DFT results

- In7BP6As2 [Pm]: RPBE hole mass (harmonic mean over directions) 0.118 m_e
- CsPb2Cl5 [I4/mcm]: PBEsol+D3 hole mass (harmonic mean over directions) 1.652 m_e
- monoclinic HfPtS4 [P2/m, monoclinic]: PBE+D3(BJ) hole mass (harmonic mean over directions) 0.575 m_e, shear modulus (Hill average) 25.71 GPa, Young's modulus (Hill average) 64.00 GPa, Poisson's ratio (Hill average) 0.245
- monoclinic lead hafnate [Cm, monoclinic]: DFT-PBE hole mass (harmonic mean over directions) 0.859 m_e
- monoclinic ordered W0.25Mo0.75S3 [Pm, monoclinic]: DFT (LDA) hole mass (harmonic mean over directions) 1.044 m_e
- MgZnO2 [R-3m], +2.4% uniaxial strain along [0001]: DFT (r2SCAN) hole mass (harmonic mean over directions) 1.095 m_e
- cubic perovskite KTO, (001) biaxial strain, ε = -2.4%: DFT-PBEsol (remark: doubtful) hole mass (harmonic mean over directions) 1.413 m_e
- Ta2VNbO10 [Amm2], at 20 GPa: MS2 (remark: doubtful) hole mass (harmonic mean over directions) 1.133 m_e
- orthorhombic K2TeOF4 [Cmcm, orthorhombic], external pressure of 1.5 GPa: DFT-PBEsol (remark: doubtful) hole mass (harmonic mean over directions) 6.632 m_e
- trigonal ordered AlTe0.5Se0.5 [P3m1, trigonal]: DFT (r2SCAN) hole mass (harmonic mean over directions) 0.431 m_e
- Ruddlesden–Popper Li2La2Ti3O10, (110) biaxial strain, ε = +1.5%: DFT (r2SCAN) hole mass (harmonic mean over directions) 1.493 m_e
- hexagonal AlB5N6 [P-62m, hexagonal]: r2SCAN+D3(BJ) hole mass (harmonic mean over directions) 0.965 m_e
- monoclinic ordered Si0.5Ge2.5N4 [Pm, monoclinic], (001) biaxial strain, ε = +1.5%: LAK (remark: doubtful) hole mass (harmonic mean over directions) 1.529 m_e
- hexagonal KCa4AsO3 [P-6m2, hexagonal]: DFT-PBEsol hole mass (harmonic mean over directions) 2.059 m_e
- monoclinic ordered Hf0.5Zr0.5Cl4 [P2, monoclinic], (100) biaxial strain, ε = +1%: PBE+D3(BJ) (remark: doubtful) hole mass (harmonic mean over directions) 2.059 m_e
- NaSr2O6I [Fm-3m]: SCAN (remark: doubtful) hole mass (harmonic mean over directions) 1.458 m_e
- tetragonal Ca2TiSnO6 [P4/mmm, tetragonal]: DFT (LDA) hole mass (harmonic mean over directions) 1.401 m_e
- Ba8Sb4OH2 [I4/mmm], +2.4% biaxial strain in the (001) plane: DFT-PBEsol hole mass (harmonic mean over directions) 0.297 m_e, energy relative to the unstrained cell 9.060 meV/atom, mean in-plane stress, positive in tension 1.739 GPa
- ReNa2Cl6 [R-3]: rVV10 (remark: not the ground state) hole mass (harmonic mean over directions) 1.838 m_e, shear modulus (Hill average) 6.24 GPa, Young's modulus (Hill average) 16.89 GPa, elastic constant C11 27.07 GPa, elastic constant C12 16.18 GPa, elastic constant C13 14.53 GPa
- elpasolite dipotassium sodium hexafluoroaluminate: GLLB-SC (remark: doubtful) hole mass (harmonic mean over directions) 5.578 m_e
- trigonal B3AlN2P2 [P3m1, trigonal]: DFT-PBEsol hole mass (harmonic mean over directions) 0.377 m_e, shear modulus (Hill average) 121.7 GPa, Young's modulus (Hill average) 301.6 GPa, elastic constant C11 359.5 GPa, elastic constant C12 136.6 GPa
- cubic KBiTi2O6 [Fm-3m, cubic], external pressure of 8 GPa: DFT-PBE (remark: doubtful) hole mass (harmonic mean over directions) 1.403 m_e
- rhombohedral ZnGeTi2O6 [R3, rhombohedral], (0001) biaxial strain, ε = -1%: mBJ hole mass (harmonic mean over directions) 2.720 m_e
- monoclinic ordered PbS0.25Se0.25Te0.5 [C2/m, monoclinic], uniaxially strained by +0.75% along [100]: DFT (LDA) (remark: doubtful: the gap is so narrow that the bands may be inverted) hole mass (harmonic mean over directions) 0.091 m_e
- monoclinic Pb3ZrTi2O9 [Cm, monoclinic], +1% (001) biaxial strain, out-of-plane dimension fixed: WC hole mass (harmonic mean over directions) 0.563 m_e
- tetragonal magnesium metatitanate [P4mm, tetragonal]: optB88-vdW (remark: doubtful) hole mass (harmonic mean over directions) 1.367 m_e
- monoclinic ordered Sn0.25Ge0.75O2 [P2, monoclinic], uniaxially strained by +1% along [001]: optB88-vdW (remark: doubtful) hole mass (harmonic mean over directions) 0.619 m_e
- trigonal Mg3CdZn2O6 [P3m1, trigonal], uniaxially strained by -1% along [11-20]: DFT-PBE hole mass (harmonic mean over directions) 0.828 m_e, energy relative to the unstrained cell 0.465 meV/atom, uniaxial stress, positive in tension -1.093 GPa
- orthorhombic ordered W0.25Mo0.75Te2 [Imm2, orthorhombic]: r2SCAN+rVV10 (remark: doubtful: two programs disagree under rev-vdW-DF2) hole mass (harmonic mean over directions) 1.359 m_e
- rhombohedral ordered Ge0.4Si0.6 [R3m, rhombohedral], (0001) biaxial strain, ε = +2%: DFT (LDA) hole mass (harmonic mean over directions) 0.146 m_e
- orthorhombic Ba2TiSnO6 [Amm2, orthorhombic], uniaxially strained by +2% along [001]: DFT (r2SCAN) (remark: doubtful) hole mass (harmonic mean over directions) 1.190 m_e
- orthorhombic ordered W0.75Mo0.25O3 [Pmm2, orthorhombic], uniaxial ε_[010] = +2.4%, ε_⊥ = 0: DFT-PBE (remark: doubtful) hole mass (harmonic mean over directions) 1.727 m_e, energy relative to the unstrained cell 7.614 meV/atom